Calculated properties

cubic MgTiRhIn (F-43m) by PET-OMAD-S+D3(BJ) (machine-learned potential) => volume per atom 15.8 Å³/atom
LaCdGa2Al (I-4m2) by r²SCAN => electrical resistivity at 300 K 37.8 μΩ·cm